Simulation summary

With HSE, we obtain for Ca3Ge2Mg3S8 (space group R3m, #160) a net magnetization of 0.00 Bohr magnetons per atom.
With r2SCAN+rVV10, we obtain for MgZrN2 (space group I41/amd) a net magnetization of 0.00 Bohr magnetons per atom.
With r²SCAN, we obtain for GeS2 (space group P42/nmc, #137) a net magnetization of 0.00 Bohr magnetons per atom.
With r²SCAN, we obtain for Ba2CuO4Tl (space group P4/mmm, #123) a net magnetization of 0.00 Bohr magnetons per atom.
Calculations on Be3GeTh2 (space group P-6m2, #187) with r²SCAN (remark: the magnetic order is undecided) yield a net magnetization of 0.11 Bohr magnetons per atom.
Calculations on ZrNBr (space group R-3m) with r2SCAN+D4 yield a net magnetization of 0.00 Bohr magnetons per atom.
Calculations on Cd3F12Na4Zn (space group R3, #146) with r²SCAN yield a net magnetization of 0.00 Bohr magnetons per atom.
Calculations on Ba5Al5Pb (space group P-6m2) with r²SCAN yield a net magnetization of 0.00 Bohr magnetons per atom.
With rev-vdW-DF2, we obtain for H3LiS2 (space group C2/m, #12) a net magnetization of 0.00 Bohr magnetons per atom.
Calculations on Nb4C3 (space group R-3m) with r²SCAN yield a net magnetization of 0.00 Bohr magnetons per atom.
With r²SCAN, we obtain for Rh2Sn (space group Pnma, #62) (remark: the magnetic order is undecided) a net magnetization of 0.11 Bohr magnetons per atom.
With r²SCAN, we obtain for NPdSr (space group P4/mmm, #123) a net magnetization of 0.00 Bohr magnetons per atom.